MgMnMo2O8 [P2], -0.5% biaxial strain in the (010) plane by mBJ → net spin moment 0.42 μB per atom
Ba3SrFe2Se9 [P3m1], at 6 GPa by HSE (remark: not the ground state; doubtful: the cell's symmetry or starting geometry may have kept it from a lower structure) → net spin moment 0.13 μB per atom
NpB6 [P4/mmm] by HSE → net spin moment 0.00 μB per atom
isoferroplatinum (FePt3), (001) biaxial strain, ε = +0.8% by GGA-PBEsol (remark: not the ground state) → net spin moment 1.07 μB per atom [experimental value: unstrained FePt3 (disordered, Fm-3m): saturation moment per atom 1 μB (disordered by plastic deformation, 24.9 at.% Fe)]
RePtSe2Te2 [P-3m1] by r²SCAN+rVV10 → net spin moment 0.27 μB per atom
NpF3 [P63/m] by r²SCAN+SOC → net spin moment 0.97 μB per atom
VPtSe2Te2, 2D slab, cell parameters taken from TaPtSe2Te2 by GGA-PBEsol → net spin moment 0.15 μB per atom
Ti2MnF9 [P-3m1] by PBEsol+SOC → net spin moment 0.50 μB per atom
ZrWCoSi2 [I-4m2], (001) biaxial strain, ε = -1.5% by GGA-PBEsol → net spin moment 0.26 μB per atom
Pt7Ni5 [Pmm2], +2% biaxial strain in the (010) plane by HSE12 → net spin moment 0.63 μB per atom
GdMnRuGe2 [I-4m2] by SOGGA11 → net spin moment 0.87 μB per atom
Cr2Cu4Al5In3 [C2] by r²SCAN → net spin moment 0.48 μB per atom
CoNi3 [I4/mmm] by r²SCAN-L → net spin moment 0.90 μB per atom [experimental value: Co0.25Ni0.75 (alloy, Fm-3m): saturation moment per atom 0.89 μB]
MgFePdPt [Pmma], Pmma-ordered, unlike-pair fraction 75% by TM → net spin moment 0.88 μB per atom
K4NiO4 [C2/m] by r²SCAN → net spin moment 0.22 μB per atom
MnAuZn6 [P4/mmm], ferromagnetic by MS0 → net spin moment 0.43 μB per atom